Simulation summary

Calculations on wurtzite CaO with 4 Zn on Ca sites in a 16-formula-unit supercell (one quasi-random cell, stress-free) with LDA (remark: not checked against measurements; the wurtzite cell's phonons weren't tested) yield an energy relative to the rock-salt phase of 125.4 meV per formula unit.